C11b WSi2 with Co substituted on Si sites at the (112)[1-10] symmetric tilt grain boundary (lowest-energy site, one solute atom per 0.82 nm²) was studied in r2SCAN, where its shortest Co-Si distance from the solute equals 2.19 angstrom, its shortest Co-W distance from the solute equals 2.54 angstrom, its Bader charge of the Co solute equals -0.58 e, its local magnetic moment of the Co solute from Hirshfeld analysis equals 1.24 μ_B and its cobalt solute atomic volume from Voronoi analysis equals 13.8 Å3.
substitutional Co_Si at the coincidence-site interface of C54-structure TiSi2(001) with 3C-SiC(111) terminated by Si (lowest-energy configuration, one solute atom per 0.59 nm² of interface, 3:7 surface-cell coincidence, in-plane rotation of 10.7°, in-plane strains of 1.6% and 1% in SiC, a the shortest and c the longest lattice vector) was studied in r2SCAN (remark: an idealized interface, with no sites tried inside the SiC), where its shortest Co-Si distance from the solute equals 2.28 angstrom, its shortest Co-Ti distance from the solute equals 2.45 angstrom, its Bader charge of the Co solute equals -0.52 e, its local magnetic moment of the Co solute from Hirshfeld analysis equals 0.52 μ_B and its cobalt solute atomic volume from Voronoi analysis equals 13.6 Å3.
Within r2SCAN, Co substituting for Si at the (211) twin boundary in C11b MoSi2 (most stable site, one solute atom per 0.85 nm²) is found to have a shortest Co-Si distance from the solute of 2.18 angstrom, a shortest Co-Mo distance from the solute of 2.58 angstrom, a Bader charge of the Co solute of -1.04 e, a local magnetic moment of the Co solute from Hirshfeld analysis of 0.00 μ_B and a cobalt solute atomic volume from Voronoi analysis of 12.4 Å3.